K2BaGa4Si8Te24 [P422] by HSE → calculated bandgap 0.76 eV
BaMg9Pt2 [I4_1/amd] by r²SCAN → calculated bandgap 0.00 eV
MgBeS2 [I-42d] by r²SCANh → calculated bandgap 4.23 eV
Cs2Cu3Au3S4 [Cm] by r²SCAN+rVV10 → calculated bandgap 0.51 eV
Rb3Bi2(PO4)3 [C2/c] by HSE → calculated bandgap 4.74 eV
KThIr3Si3 [P4/nmm] by r²SCAN+rVV10 → calculated bandgap 0.00 eV
Mg2Ta2Mo3N8 [Cmcm] by HSE → calculated bandgap 0.85 eV
BaSr2SiO5 [I4/mcm] by HSE → calculated bandgap 5.43 eV
K2SnTe5 [I4/mcm] by HSE → calculated bandgap 1.03 eV
Ga16TeO24F6 [P-3] by HSE → calculated bandgap 3.88 eV
Ni5Zn4Ge2 [Immm] by r²SCAN → calculated bandgap 0.00 eV
LaZnAsO [R-3m] by HSE → calculated bandgap 1.69 eV; vs measured: LaZnAsO (phase not stated): band gap = 1.5 eV (approximate)
CuInHfS4 [P4122] by r²SCAN+rVV10 → calculated bandgap 0.76 eV
Sr2CuRuO6 [P4/mbm] by r²SCAN → calculated bandgap 0.00 eV
CaAl2ThO6 [R32] by HSE → calculated bandgap 6.55 eV
LuIn3O6 [R-3] by HSE → calculated bandgap 3.41 eV
MnGa15As15Se [Cm] by HSE → calculated bandgap 0.00 eV
NiAs2O6 [P-31m] by HSE → calculated bandgap 4.83 eV
GaAl2Sb3 [Cc] by HSE → calculated bandgap 1.58 eV
Zr4O6(OH)4·H2O [Cc] by HSE → calculated bandgap 5.35 eV
CsCuUTeS2 [Cmcm] by HSE → calculated bandgap 1.41 eV
Na5Cu5O6F2 [P2_1/m] by r²SCAN → calculated bandgap 0.00 eV
MgBe3S4 [P6_3mc] by HSE → calculated bandgap 4.92 eV
LiNO3 [R-3] by r²SCAN+rVV10 → calculated bandgap 3.11 eV